Calculated properties

the aqueous cleavage of the Si-N bond of SiF3-N(SiH3)2 (a cluster model of silicon nitride) by HF with acetic acid (3 further explicit waters, etchant at 1 mol/L, its parts already together, associative path) was studied in ωB97M-V/C-PCM//B3LYP-D4 (remark: this method missed its lab check), where its Gibbs free energy of association of the separated reactants into the reactant complex at 25 °C equals 36.9 kJ/mol, its free energy of TS1 (Si–F formation with H transfer) relative to the isolated reactants at 25 °C equals 40.1 kJ/mol, its relative Gibbs energy of intermediate 1 (adduct, 25 °C, separated reactants = 0) equals 14.5 kJ/mol, its ΔG(separated reactants → TS2) at 25 °C (H transfer) equals 38.0 kJ/mol, its G(INT2, adduct) − G(separated reactants) at 25 °C equals 8.9 kJ/mol and its G(TS3, Si-O forming) − G(separated reactants) at 25 °C equals 17.2 kJ/mol.

the aqueous cleavage of the Si-Ge bond of SiH3-GeH3 (a cluster model of SiGe) by HF2⁻ (3 further explicit waters, etchant at 1 mol/L, associative path) was studied in DLPNO-CCSD(T)/CBS//B3LYP-D4 plus ωB97M-V/SMD solvation (remark: this method missed its lab check), where its Gibbs free energy of association of the separated reactants into the reactant complex at 25 °C equals 31.1 kJ/mol, its ΔG of TS1 for Si-F bond formation at 25 °C with respect to the separate reactants equals 63.4 kJ/mol, its relative Gibbs energy of intermediate 1 (adduct, 25 °C, separated reactants = 0) equals 55.2 kJ/mol, its ΔG(separated reactants → Int2) at 25 °C, with the bond cleaved and a new substituent on the central atom equals 69.4 kJ/mol, its G_rel of the 3rd TS (2 H transfers, T = 25 °C, separated reactants as reference) equals 86.4 kJ/mol and its relative Gibbs energy of the post-reaction complex (25 °C, separated reactants as zero) equals -58.6 kJ/mol.

Within r²SCAN-D4/SMD//B3LYP-D4, the aqueous cleavage of the Si-Si bond of Si(GeH3)(SiH3)(OH)-SiH3 (a cluster model of SiGe) by HF (3 further explicit waters, etchant at 1 mol/L, associative path) (remark: this method missed its lab check) is found to have a Gibbs free energy of association of the separated reactants into the reactant complex at 25 °C of 15.9 kJ/mol, a G(TS1) − ΣG(isolated reactants) at 25 °C (Si–F bond formation and 2 H transfers) of 48.5 kJ/mol, a Gibbs free energy of the intermediate (adduct) relative to the separated reactants at 25 °C of 44.2 kJ/mol, a Gibbs free energy of TS2 (Si–Si cleavage with 2 H transfers) relative to the separated reactants at 25 °C of 92.0 kJ/mol and a relative Gibbs energy of the post-reaction complex (25 °C, separated reactants as zero) of -76.0 kJ/mol.

Within LC-ωPBE-D3(BJ)/SMD//B3LYP-D4, aqueous Si–N cleavage of the Si(OH)3-NHSiH3 cluster model of SiN_x with water as the reactant and HF as the promoter (plus 3 explicit H2O, etchant conc. 1 M, proceeding associatively) (remark: this method missed its lab check) is found to have a Gibbs free energy of association of the separated reactants into the reactant complex at 25 °C of 26.3 kJ/mol, a ΔG of TS1 for Si-O bond formation at 25 °C with respect to the separate reactants of 52.6 kJ/mol, a Gibbs free energy of the intermediate (adduct) relative to the separated reactants at 25 °C of 30.7 kJ/mol and a relative Gibbs energy of the post-reaction complex (25 °C, separated reactants as zero) of -24.2 kJ/mol.